{"formula": "Na2HCl", "sg": "#166", "case": "+3% biaxial strain in (0001), no Poisson relaxation", "xc": "DFT-LDA", "total energy per atom referenced to zero strain [meV atom⁻¹]": 5.932, "average in-plane normal stress (+ tensile, − compressive) [GPa]": 1.722}
{"formula": "BaZnOS", "sg": "#63", "case": "uniaxial strain ε = -3% along [100]", "xc": "MACE-MPA-0 (machine-learned potential)", "total energy per atom referenced to zero strain [meV atom⁻¹]": 5.160, "longitudinal stress in uniaxial tension (+) or compression (−) [GPa]": -2.693}
{"formula": "TiNiSi2", "sg": "P4/mmm", "case": "+2% biaxial strain in the (001) plane, other dimensions held", "xc": "PET-OMat-S (machine-learned potential)", "total energy per atom referenced to zero strain [meV atom⁻¹]": 9.940, "average in-plane normal stress (+ tensile, − compressive) [GPa]": 5.900}
{"formula": "L12 Ni3Fe", "sg": "#221", "case": "(001) biaxial strain, ε = -1.2%", "xc": "CHGNet 0.3.0 (machine-learned potential)", "total energy per atom referenced to zero strain [meV atom⁻¹]": 1.142, "average in-plane normal stress (+ tensile, − compressive) [GPa]": -1.359}
{"formula": "Ti2SiGe", "sg": "Pmmm", "case": "+0.75% biaxial strain in the (001) plane", "xc": "DFT (PBE)", "remark": "doubtful", "total energy per atom referenced to zero strain [meV atom⁻¹]": 1.013}
{"formula": "Sc2Ge2Te5", "sg": "P-3m1", "case": "-1.6% biaxial strain in the (0001) plane", "xc": "rev-vdW-DF2", "total energy per atom referenced to zero strain [meV atom⁻¹]": 4.075, "average in-plane normal stress (+ tensile, − compressive) [GPa]": -1.415}
{"formula": "V5B2Si T2 phase", "case": "(001) biaxial strain, ε = -1%", "xc": "PET-OMat-S (machine-learned potential)", "total energy per atom referenced to zero strain [meV atom⁻¹]": 3.508, "average in-plane normal stress (+ tensile, − compressive) [GPa]": -5.095}
{"formula": "hexagonal CdSe", "case": "uniaxial strain ε = +3% along [0001]", "xc": "PET-OMAD-S+D3(BJ) (machine-learned potential)", "total energy per atom referenced to zero strain [meV atom⁻¹]": 4.429, "longitudinal stress in uniaxial tension (+) or compression (−) [GPa]": 1.790}